r²SCAN gives BaAl [Pm-3m] (on the lattice of BaMg) a density of states within about 0.2 eV of the Fermi energy of 0.835 states/eV per atom and an average vF of 5.271 10⁵ m/s. HSE06 predicts that VSe [P63/mmc] (-2.4% biaxial strain in (0001), no Poisson relaxation) (remark: not the ground state; doubtful) has a computed VBM–CBM gap of 1.1 eV.